Simulation summary

Q: What does HSE06 ΔSCF give for a Zr atom (bonded to 6 O at 1.96 to 2.52 Å; 1.8 Å from the defect's centre; 2.3 Å into the amorphous Hf0.5Zr0.5O2 from the interface) at an O vacancy (charge +2; 2.7 Å into the amorphous Hf0.5Zr0.5O2 from the interface) in a stack of a-Hf0.5Zr0.5O2/a-SiO2 stack (remark: atoms' shifts narrowly missed their lab check; one small model of the interface; includes a wider rearrangement of the stack; atoms move off their sites)?
A: The Zr 3d core-electron binding energy shift (ΔCEBE), zeroed at the interior average of the amorphous Hf0.5Zr0.5O2 film without the defect is 0.49 eV.